Relaxed structures from a DFT study of interstitial C near the interface of nitrided SiO2 on the polar faces of 4H-SiC

They can include metastable forms and reference structures, such as a clean host or a free molecule. Learned potentials proposed many of the starting structures, and made any amorphous part.

A periodic cell (C167H6N26O124Si244), relaxed in HSE06:
567
Lattice="10.6704 11.089 0 -11.524 11.089 0 -0.4669 -0.38 26.8402" pbc="T T T"
C -3.534 11.784 0.564
C 7.562 11.783 0.56
C 3.285 7.287 0.71
C 0.199 7.941 0.695
C -9.492 13.149 0.724
C 1.6 13.147 0.74
C 2.853 18.378 0.716
C -0.227 19.03 0.697
C -0.969 2.934 0.822
C -4.769 6.513 0.786
C -1.397 14.025 0.825
C -5.193 17.603 0.764
C 1.212 5.057 0.887
N -2.726 8.782 0.915
N 8.372 8.783 0.912
N -5.694 9.563 0.899
N 5.403 9.563 0.896
N -0.555 10.966 0.926
N 10.543 10.967 0.921
N -6.518 12.463 0.95
C 0.785 16.144 0.889
N -1.853 5.82 1.034
N -8.648 10.246 0.966
N 2.448 10.246 0.97
N 4.578 12.463 0.951
N -4.43 14.694 0.997
N 6.667 14.695 0.999
N -7.331 15.371 0.998
N 3.766 15.37 1.005
N -2.279 16.908 1.032
Si -6.076 7.853 1.312
Si 5.023 7.851 1.307
Si 1.988 8.547 1.349
Si -1.054 9.284 1.318
Si -3.996 10.003 1.28
Si 7.101 10.003 1.278
Si -1.795 12.219 1.332
Si 9.302 12.218 1.33
Si -1.48 20.373 1.317
Si 0.765 3.329 1.443
Si 2.943 5.514 1.447
Si -3.055 7.073 1.428
Si -6.96 10.755 1.388
Si 4.137 10.756 1.388
Si -9.947 11.411 1.377
Si 1.148 11.409 1.385
Si -4.842 12.988 1.371
Si 6.254 12.988 1.37
Si -7.764 13.675 1.384
Si 3.331 13.675 1.389
Si 0.335 14.419 1.449
Si -3.481 18.162 1.42
Si 1.56 19.637 1.355
Si -2.324 4.133 1.456
Si -0.164 6.247 1.487
Si -2.751 15.222 1.456
Si -5.683 15.864 1.457
Si 5.413 15.863 1.468
Si 2.516 16.603 1.45
Si -0.591 17.335 1.487
C -6.109 7.772 3.221
C 4.99 7.771 3.217
C 1.988 8.494 3.244
C -0.974 9.235 3.227
C -3.971 10.027 3.205
C 7.127 10.027 3.203
C -1.842 12.22 3.233
C 9.255 12.22 3.23
C 1.561 19.585 3.248
C -1.401 20.326 3.226
C 0.745 3.331 3.308
C -2.268 4.085 3.319
C 2.88 5.562 3.312
C -0.123 6.286 3.336
C -3.122 7.055 3.299
C -6.958 10.731 3.271
C 4.139 10.731 3.271
C -9.947 11.467 3.264
C 1.149 11.465 3.27
C -4.815 12.942 3.26
C 6.282 12.942 3.259
C -7.813 13.678 3.276
C 3.284 13.677 3.28
C 0.317 14.42 3.313
C -2.695 15.174 3.319
C -5.67 15.916 3.319
C 5.427 15.914 3.328
C 2.453 16.652 3.315
C -0.55 17.375 3.336
C -3.55 18.143 3.293
Si 0.298 1.603 3.897
Si 2.452 3.827 3.926
Si -0.551 4.558 3.935
Si -3.543 5.326 3.939
Si 4.581 6.061 3.919
Si 1.588 6.785 3.921
Si -1.411 7.536 3.92
Si -4.402 8.297 3.877
Si 6.695 8.296 3.873
Si -7.392 9.005 3.881
Si 3.706 9.004 3.878
Si 0.719 9.736 3.887
Si -2.262 10.484 3.861
Si 8.835 10.484 3.859
Si -5.25 11.227 3.894
Si 5.848 11.227 3.893
Si -8.24 11.957 3.906
Si 2.857 11.956 3.908
Si -0.129 12.691 3.901
Si -3.119 13.439 3.905
Si 7.978 13.439 3.904
Si -6.099 14.176 3.911
Si 4.998 14.175 3.915
Si 2.025 14.916 3.929
Si -0.979 15.648 3.937
Si -3.97 16.416 3.935
Si 4.153 17.15 3.924
Si 1.16 17.875 3.924
Si -1.839 18.626 3.917
Si 0.292 20.827 3.887
C 0.298 1.606 5.787
C 2.446 3.833 5.806
C -0.55 4.568 5.812
C -3.542 5.324 5.816
C 4.578 6.062 5.803
C 1.586 6.79 5.808
C -1.412 7.536 5.804
C -4.405 8.282 5.782
C 6.692 8.282 5.779
C -7.389 9.003 5.785
C 3.708 9.002 5.782
C 0.724 9.734 5.782
C -2.263 10.478 5.764
C 8.834 10.479 5.762
C -5.25 11.225 5.792
C 5.847 11.226 5.791
C -8.236 11.961 5.797
C 2.861 11.961 5.798
C -0.129 12.695 5.789
C -3.114 13.438 5.794
C 7.984 13.439 5.793
C -6.093 14.181 5.797
C 5.004 14.181 5.8
C 2.019 14.923 5.809
C -0.977 15.657 5.813
C -3.969 16.413 5.813
C 4.151 17.152 5.806
C 1.158 17.879 5.81
C -1.839 18.626 5.801
C 0.297 20.825 5.782
Si 0.735 3.334 6.413
Si -2.265 4.083 6.412
Si 2.875 5.562 6.42
Si -0.13 6.303 6.415
Si -3.121 7.049 6.426
Si -6.105 7.783 6.426
Si 4.993 7.783 6.422
Si 2.006 8.512 6.428
Si -0.982 9.257 6.418
Si -3.97 9.997 6.413
Si 7.127 9.997 6.41
Si -6.958 10.728 6.419
Si 4.139 10.727 6.417
Si -9.944 11.458 6.403
Si 1.152 11.457 6.404
Si -1.836 12.196 6.4
Si 9.262 12.197 6.398
Si -4.819 12.947 6.422
Si 6.279 12.947 6.422
Si -7.797 13.688 6.416
Si 3.299 13.688 6.417
Si 0.307 14.423 6.414
Si -2.693 15.172 6.412
Si -5.674 15.911 6.426
Si 5.424 15.912 6.428
Si 2.447 16.652 6.422
Si -0.557 17.393 6.415
Si -3.547 18.138 6.423
Si 1.578 19.602 6.429
Si -1.409 20.346 6.416
C -1.408 1.103 8.275
C 0.737 3.337 8.293
C -2.27 4.09 8.282
C -5.25 4.822 8.315
C 2.878 5.562 8.296
C -0.134 6.31 8.29
C -3.117 7.046 8.317
C -6.106 7.778 8.315
C 4.992 7.778 8.311
C -9.093 8.512 8.325
C 2.005 8.511 8.324
C -0.979 9.26 8.31
C -3.971 9.994 8.305
C 7.126 9.995 8.302
C -6.959 10.727 8.314
C 4.139 10.727 8.312
C -9.94 11.453 8.281
C 1.156 11.453 8.282
C -1.835 12.192 8.277
C -4.818 12.951 8.31
C 6.279 12.952 8.309
C -7.791 13.692 8.292
C 3.306 13.693 8.293
C 0.308 14.426 8.293
C -2.698 15.178 8.282
C -5.677 15.91 8.312
C 2.451 16.652 8.299
C -0.561 17.399 8.29
C -3.543 18.134 8.314
C -1.406 20.35 8.308
Si -1.004 2.838 8.863
Si -3.966 3.593 8.935
Si 1.164 5.097 8.89
Si -1.829 5.806 8.934
Si -4.825 6.547 8.947
Si -2.685 8.772 8.942
Si -5.677 9.496 8.948
Si 5.421 9.495 8.945
Si -11.64 10.984 8.934
Si -0.544 10.983 8.936
Si -3.538 11.718 8.935
Si 7.56 11.718 8.932
Si -6.527 12.455 8.939
Si 4.57 12.456 8.937
Si -9.488 13.167 8.886
Si 1.608 13.167 8.885
Si -1.432 13.926 8.865
Si -4.393 14.681 8.936
Si -7.38 15.416 8.948
Si 3.717 15.417 8.95
Si 0.736 16.186 8.889
Si -2.256 16.894 8.933
Si -5.252 17.635 8.943
Si -3.112 19.862 8.939
Si -7.81 7.28 8.958
Si 3.288 7.279 8.955
Si 0.291 8.022 8.953
Si -8.668 10.236 8.956
Si 2.43 10.236 8.953
Si -0.136 19.111 8.953
C -1.01 2.836 10.709
C 1.167 5.111 10.75
C -9.477 13.157 10.744
C 1.619 13.157 10.743
C -1.439 13.924 10.711
C 0.738 16.199 10.747
C -3.958 3.6 10.827
C -1.823 5.804 10.834
C -4.82 6.548 10.842
C -2.682 8.78 10.834
C -5.683 9.485 10.846
C 5.415 9.485 10.842
C -11.632 10.993 10.837
C -0.535 10.991 10.84
C -3.535 11.723 10.829
C 7.562 11.724 10.827
C -6.531 12.456 10.832
C 4.566 12.458 10.828
C -4.385 14.687 10.828
C -2.251 16.89 10.832
C -5.247 17.634 10.835
C -3.11 19.87 10.831
C -7.818 7.273 10.863
C 3.281 7.271 10.859
C 0.28 8.019 10.86
C -8.674 10.23 10.865
C 2.425 10.231 10.861
C -7.376 15.418 10.854
C 3.721 15.421 10.856
C -0.149 19.108 10.859
Si 0.734 3.336 11.137
Si 0.305 14.425 11.137
Si -1.387 1.146 11.429
Si -2.229 4.066 11.429
Si -3.105 7.05 11.438
Si -1.814 12.233 11.433
Si -4.823 12.962 11.437
Si 6.273 12.964 11.433
Si -2.657 15.153 11.434
Si -3.533 18.138 11.431
Si -5.23 4.824 11.477
Si 2.847 5.542 11.487
Si -0.119 6.279 11.491
Si -6.112 7.755 11.492
Si 4.988 7.752 11.486
Si -9.114 8.498 11.485
Si 1.987 8.497 11.479
Si -0.98 9.28 11.477
Si -3.978 10.001 11.452
Si 7.119 10.002 11.45
Si -6.957 10.728 11.46
Si 4.142 10.731 11.453
Si -9.934 11.486 11.5
Si 1.164 11.486 11.497
Si -7.819 13.69 11.458
Si 3.277 13.692 11.456
Si -5.657 15.912 11.474
Si 2.415 16.632 11.486
Si -0.547 17.367 11.488
Si -1.408 20.372 11.472
C 0.737 3.331 12.86
C 0.307 14.42 12.86
C -1.369 1.175 13.325
C -2.188 4.054 13.339
C -3.095 7.063 13.305
C -3.987 10.011 13.337
C 7.108 10.014 13.336
C -6.959 10.715 13.349
C 4.141 10.72 13.339
C -1.795 12.261 13.33
C -4.838 12.974 13.304
C 6.257 12.979 13.301
C -2.619 15.138 13.35
C -3.525 18.15 13.293
C -5.187 4.836 13.392
C 2.828 5.504 13.424
C -0.123 6.257 13.449
C -6.131 7.726 13.412
C 4.971 7.723 13.405
C -9.134 8.49 13.37
C 1.972 8.49 13.36
C -0.986 9.311 13.388
C -7.836 13.703 13.364
C 3.26 13.705 13.361
C -5.615 15.922 13.387
C 2.393 16.595 13.419
C -0.555 17.344 13.441
C -1.417 20.406 13.38
C -9.932 11.509 13.487
C 1.166 11.51 13.48
Si 0.359 1.843 13.883
Si -2.689 2.365 13.905
Si 2.212 3.738 13.877
Si -0.369 4.384 13.887
Si -3.422 5.333 13.919
Si -7.418 8.988 13.926
Si 3.69 8.991 13.906
Si -2.294 10.556 13.94
Si 8.8 10.562 13.937
Si -5.266 11.252 13.941
Si 5.828 11.258 13.941
Si -0.067 12.932 13.883
Si -3.116 13.447 13.92
Si 1.783 14.828 13.874
Si -0.799 15.472 13.89
Si -3.855 16.422 13.914
Si -6.55 5.965 14.04
Si 4.557 5.963 14.049
Si -1.419 7.584 13.972
Si -4.399 8.267 13.967
Si 6.7 8.267 13.961
Si -8.188 11.981 14.001
Si 2.908 11.982 13.994
Si -6.101 14.217 13.979
Si 4.992 14.22 13.979
Si -1.848 18.675 13.95
Si 1.578 6.742 14.076
Si -10.387 9.749 14.062
Si 0.721 9.748 14.054
Si 1.139 17.829 14.082
C 0.734 3.299 15.172
C 0.31 14.389 15.173
H -4.385 8.263 15.447
H 6.712 8.261 15.441
O -2.707 2.212 15.542
O -3.084 5.441 15.524
O -7.624 8.957 15.547
O 3.505 8.969 15.526
O -3.553 16.542 15.525
O -2.544 10.738 15.573
O 8.546 10.758 15.57
O -7.877 12.063 15.623
O 3.211 12.059 15.616
O -3.132 13.278 15.558
O 4.565 5.675 15.69
N -1.579 7.769 15.696
N -5.216 11.503 15.683
N 5.873 11.519 15.686
N -6.146 14.192 15.737
N 4.932 14.198 15.737
O 4.095 16.768 15.674
N -2.023 18.869 15.662
N 0.746 9.438 15.794
N 0.289 20.529 15.807
N 1.673 6.825 15.854
N 1.208 17.906 15.863
Si -3.595 11.844 16.188
Si 7.497 11.872 16.175
H 0.717 3.27 16.26
Si -8.982 8.465 16.284
Si 2.153 8.477 16.268
Si -6.459 12.557 16.282
Si 4.619 12.565 16.286
H 0.295 14.36 16.26
Si -2.062 6.29 16.443
Si -2.519 17.405 16.418
O -0.665 5.452 16.709
Si -0.593 8.789 16.697
Si -6.495 15.578 16.72
Si 4.566 15.591 16.706
O -1.144 16.538 16.68
Si -1.06 19.87 16.693
Si 0.671 6.286 17.172
Si 0.189 17.361 17.176
O -4.981 5.186 17.647
O 0.085 7.71 17.72
O -5.364 16.229 17.69
O -0.405 18.782 17.717
O -2.813 6.614 17.807
O -8.551 8.511 17.815
O 2.621 8.523 17.788
O -1.265 9.728 17.82
O -3.589 11.95 17.767
O 7.516 12.024 17.751
O -7.58 15.025 17.834
O 3.491 15.048 17.828
O -3.27 17.831 17.752
O -1.783 20.773 17.832
O -6.595 12.615 17.897
O 4.45 12.626 17.901
Si -4.227 6.308 18.517
Si -4.613 17.39 18.516
O 1.23 5.721 18.614
O -5.053 7.693 18.64
O 0.733 16.761 18.604
O 0.419 0.579 18.735
O 5.985 7.617 18.688
Si 3.553 13.707 18.747
O -0.153 11.785 18.848
Si -7.486 13.685 18.754
O 2.051 13.161 18.94
O -8.959 13.08 18.987
O 6.212 10.271 19.235
Si -1.05 10.475 19.235
Si 7.266 11.492 19.241
Si -1.451 21.578 19.19
Si 2.575 8.991 19.313
O -5.05 10.338 19.311
O 2.131 10.536 19.348
Si -3.871 11.456 19.269
Si -8.591 8.853 19.375
O -8.909 10.431 19.515
Si -9.735 11.821 19.582
Si 1.291 11.905 19.569
Si -5.51 8.821 19.71
Si 5.635 8.827 19.699
O -2.501 10.812 19.783
O 8.696 11.018 19.777
O -7.097 8.69 19.941
O 4.055 8.923 19.916
O -4.057 16.845 19.921
O -3.85 5.699 19.96
Si 0.804 6.549 19.993
Si 0.267 17.47 20.029
O -1.713 7.722 20.059
O 1.631 7.942 20.106
O -4.074 12.8 20.141
O -1.369 17.295 20.135
O 1.027 18.924 20.087
C -1.127 6.661 20.15
O 6.898 12.764 20.152
O -6.852 13.896 20.215
O 4.161 13.892 20.225
O -0.779 20.912 20.545
O -0.28 9.897 20.573
O -2.237 3.797 20.806
Si -2.478 5.41 20.776
Si -2.699 16.579 20.76
O -2.564 14.954 20.882
O -4.841 8.449 21.121
O 6.258 8.429 21.127
O -10.149 11.999 21.152
O 1.036 12.039 21.178
Si -3.236 2.635 21.344
Si -3.581 13.773 21.347
O 1.122 5.752 21.38
O 0.769 16.758 21.4
Si -6.371 13.699 21.742
Si 4.656 13.694 21.747
Si -10.884 10.698 21.815
Si 0.267 10.758 21.843
O 6.089 14.433 21.917
O -4.949 14.458 21.903
O 7.647 10.37 22.14
O -3.413 10.368 22.188
O -6.069 12.159 22.164
O 4.95 12.153 22.168
O -2.966 17.195 22.221
O -2.642 5.924 22.288
O -2.487 1.789 22.502
Si -4.446 9.176 22.487
Si 6.624 9.182 22.49
O -2.877 12.898 22.514
O -7.52 14.206 22.741
O -0.563 0.043 22.776
O -9.813 9.951 22.775
O 1.311 9.976 22.803
O -0.949 11.188 22.791
O 3.537 14.224 22.767
Si 1.261 5.794 22.987
Si -2.514 11.404 23.023
Si 8.549 11.383 23.003
Si 0.849 16.864 23.005
O -5.732 9.803 23.231
O 5.338 9.812 23.227
O -3.765 8.091 23.424
O 7.327 8.132 23.449
O 1.833 4.369 23.454
Si -3.423 6.535 23.536
O 2.308 6.92 23.469
Si -6.208 11.308 23.532
Si 4.864 11.315 23.548
O 1.37 15.444 23.538
Si -3.802 17.671 23.495
O 1.902 17.991 23.474
O -4.768 5.666 23.729
O -5.139 16.779 23.684
O -0.123 6.102 23.754
O -0.537 17.209 23.751
O -7.765 11.287 23.884
Si 3.172 3.671 23.999
O 3.328 11.291 23.965
Si 2.722 14.749 24.045
Si -9.052 10.37 24.148
Si 2.044 10.365 24.196
O -2.868 11.098 24.59
O 8.197 11.072 24.568
O -6.541 7.321 24.731
O 4.566 7.319 24.675
O 4.165 4.697 24.756
Si 5.272 5.866 24.83
O -2.489 6.502 24.835
Si -8.137 7.525 24.813
Si 2.971 7.516 24.805
O -5.356 11.929 24.781
O 5.739 11.942 24.775
O 3.7 15.777 24.816
O -2.897 17.602 24.812
Si -5.864 5.855 24.878
O -8.568 9.056 24.924
O 2.531 9.041 24.954
O -8.898 13.651 25.044
Si -0.993 6.037 25.118
O -9.998 11.241 25.116
O 2.199 13.619 25.075
Si -1.408 17.133 25.113
O -0.053 2.159 25.231
O 1.077 11.219 25.157
O -0.486 13.246 25.24
O -2.811 2.341 25.364
O -3.25 13.447 25.373
O -1.12 4.459 25.496
Si -3.904 11.94 25.526
Si 7.19 11.932 25.519
O -1.543 15.554 25.491
Si 1.43 1.664 25.683
Si 0.989 12.739 25.706
Si -1.361 2.901 25.846
Si -1.792 13.997 25.849
O 2.541 6.701 26.147
O -0.312 7.133 26.142
O -0.74 18.227 26.144
O -5.025 5.855 26.248
O -5.445 16.958 26.222
O 2.081 17.814 26.156
H 0.785 4.685 26.638
H 0.359 15.77 26.64
